Simulation summary

formula  symmetry  theory  unscreened Drude plasma frequency ħω_p [eV]  unscreened plasma energy (minimum over polarisation directions) [eV]  position of the lowest plasmon resonance [eV]  −ε<sub>1</sub>/ε<sub>2</sub> at 633 nm  opaque-surface solar absorptance α<sub>sol</sub> [%]  luminous transmittance of a 10 nm thick film [%]
TmCo2Ge2  I4/mmm  r2SCAN  3.13  3.03  17.40  0.01  47  35
YPt<sub>2</sub>GaGe  P4/nmm, tetragonal  r2SCAN  4.80  3.62  15.33  0.56  40  44
Ba<sub>8</sub>RhAu<sub>2</sub>Ga  Cmmm, orthorhombic  r2SCAN  1.79  1.58  7.62  0.63  46  49
LaPdSn3  Pmn21  r2SCAN  3.03  2.05  12.29  0.03  39  17